{"compound": "PbTaNO2", "space_group": "P4/mmm, No. 123", "method": "SevenNet-l3i5 (machine-learned potential)", "frequency of the lowest Γ-point optical mode (negative values denote imaginary frequencies) [cm-1]": -255.4}
{"compound": "MnFeHfSn2", "space_group": "I-4m2", "method": "LDA", "elastic modulus C44 [GPa]": 40.43, "maximum spin magnetic moment on a single atom [μB]": 2.655, "magnetocrystalline anisotropy K per atom (K > 0 for an easy axis) [meV/atom]": -0.287, "magneto-crystalline anisotropy energy (MAE) per volume (positive values favour an easy axis) [MJ/m³]": -2.631, "orbital magnetic moment μ_L of the most magnetic species [μB]": 0.023}